First-principles data

r2SCAN+rVV10 predicts that La5IrS4 (I4/m) (remark: metallic, and in good metals electrons carry most of the heat) has a bulk over shear modulus of 2.29, a longitudinal sound speed of 4.33 km/s, a transverse sound speed of 2.27 km/s, a mean sound speed of 2.54 km/s, a Debye temperature of 256 K and a minimum lattice thermal conductivity of 0.57 W/(m K).
r2SCAN+U+rVV10 gives CoSiF<sub>6</sub>·6H<sub>2</sub>O (P-1, no. 2) a bulk modulus of 18 GPa.
DFT-r2SCAN gives the 99Ru Mössbauer spectrum of URu3B2 (P6/mmm) an isomer shift against Ru metal (Ru) of -0.14 mm/s, a quadrupole coupling (Ru) of -0.47 mm/s, a field gradient Vzz (Ru) of -6.09 ×10²¹ V/m² and a field gradient's asymmetry (Ru) of 0.96.
DFT-r2SCAN predicts that NiY<sub>6</sub>Zn<sub>5</sub> (Cmmm, no. 65) has a shear modulus of 35.7 GPa, a Young's modulus of 91.1 GPa, a Poisson ratio of 0.28, a density of 5.78 g/cm³, a hydrostatic bulk modulus of 68.5 GPa and a universal anisotropy index of 0.26.
r2SCAN+rVV10 predicts that Br<sub>6</sub>Li<sub>2</sub>NaSb (R3, no. 146) has a mean electron mass of 1.50 electron masses.
r2SCAN+rVV10 predicts that C9H5ClINO (P21/c) has a mean Bader basin volume (C) of 10.7 Å³, a mean Bader basin volume (H) of 6.6 Å³, a mean Bader basin volume (O) of 14.0 Å³, a mean Bader basin volume (N) of 14.2 Å³, a mean Bader basin volume (I) of 43.3 Å³ and a mean Bader basin volume (Cl) of 28.7 Å³.
DFT-HSE06 predicts that NpOSe (P4/nmm, no. 129) has a theoretical band gap of 0.0 eV.
r2SCAN+rVV10 gives gallium(II) telluride (C2/m, no. 12) a hole mass (at 10° from [10−1]) of 0.14 m_e, a hole mass (along b) of 0.61 m_e and a hole mass (at 17° from [101]) of 0.80 m_e. In the lab, GaTe (monoclinic, C2/m) shows a hole mass of 1.34 m_e.
r2SCAN+rVV10 predicts that LiS<sub>5</sub>Sn<sub>2</sub>U (Cmc2<sub>1</sub>, no. 36) has a volume of 24 Å³ per atom.
r2SCAN+rVV10 predicts that TlHg6Se4Br5 (I4/m) has an electrons per atom (filled shells, Tl 6s) of 2.0, a band centre from the valence band top (filled shells, Tl 6s) of -3.55 eV, an electrons per atom (filled shells, Tl 6p) of 0.8, an electrons per atom (filled shells, Hg 5d) of 9.9, a band centre from the valence band top (filled shells, Hg 5d) of -6.02 eV and an electrons per atom (filled shells, Se 4p) of 4.6.
r2SCAN+rVV10 predicts that titanium diselenide (P6<sub>3</sub>mc, no. 186) has a mean Bader charge (Ti) of 1.71 e and a mean Bader charge (Se) of -0.86 e.
r2SCAN + spin-orbit coupling gives Ba<sub>2</sub>Cu<sub>2</sub>Te<sub>5</sub>Th (C2/m, no. 12) a valence split off energy of 0.47 eV, a valence spin splitting of 0.00 meV, a valence spin splitting coefficient α of 0.00 eV Å, a conduction spin splitting of 0.00 meV and a conduction spin splitting coefficient α of 0.00 eV Å.